Ga2Si2O7 [C2/m] by PBEsol+D3 → volume 10 Å³/atom
Zn5S2Se3 [I-4m2] by DFT-PBEsol → volume 21 Å³/atom
NbGa [Cmcm], -1.5% biaxial (010) strain at constant perpendicular cell length by SevenNet-0 (machine-learned potential) → lowest optical phonon at the zone centre (negative if imaginary) 65.74 cm⁻¹
ZrTiCSe [R3m] by DFT-PBEsol → formation energy -1.2 eV/atom